Calculated properties

Lu3InC6N12 (R3) by PBEsol (remark: doubtful: two programs disagree under PBEsol) → electron effective mass 2.10 m_e
HgHfSe₂ (P3m1) by r2SCAN → electron effective mass 0.44 m_e
SnHfSSe₃ (P3m1) by rev-vdW-DF2 → electron effective mass 0.39 m_e
LaKGe₂O₆ (Imm2) by PBEsol+U → electron effective mass 0.36 m_e
ZrTeHI (R3m) by rVV10 → electron effective mass 0.65 m_e
CsKBr2 (R-3m) by HSE12 → electron effective mass 0.38 m_e
half-Heusler NbIrGe (F-43m) by TASK → electron effective mass 0.25 m_e
GaB₄As₅ (Cm) by AM05 → electron effective mass 0.29 m_e
TlAgNa₂Cl₆ (R3) by LDA → electron effective mass 0.48 m_e
PbSrSSe (R3m) by HSE06 → electron effective mass 0.25 m_e
PtSrSO₆ (P312) by PBEsol (remark: doubtful) → electron effective mass 3.34 m_e
Ba2CdTeO6 (R-3) by r2SCAN → electron effective mass 0.28 m_e
AcLa₂Na₃Te₆ (C2/m) by r2SCAN (remark: doubtful) → electron effective mass 0.50 m_e
ZnAt2 (P-3m1) by LDA (VWN) → electron effective mass 0.10 m_e
CdPb₃Se₃Te (R3m) by r2SCAN → electron effective mass 0.21 m_e
LaMgNS (R3m) by PBEsol → electron effective mass 0.62 m_e
Fr₂AsOClF₄ (I4mm) by r2SCAN+D3(BJ) → electron effective mass 0.93 m_e
Ca₂Sr₂Rb₃CsAs₄ (Fmm2) by rev-vdW-DF2 → electron effective mass 0.21 m_e
Ba2GaNbO6 (Fm-3m) by LDA (remark: doubtful) → electron effective mass 1.50 m_e
Sr2CrO2Cl2 (I4/mmm) by r2SCAN+rVV10 (remark: not the ground state; doubtful) → electron effective mass 0.74 m_e
Ga₂CaP₂O₇ (R32) by PBEsol → electron effective mass 1.07 m_e
Au₃La₃SbP₂H₃ (R3) by LDA (remark: doubtful: the gap is so narrow that the bands may be inverted) → electron effective mass 0.12 m_e
SnLa₂PbO₆ (R3) by PBEsol → electron effective mass 1.59 m_e
Ga3BP4 (P-4m2) by r2SCAN → electron effective mass 0.35 m_e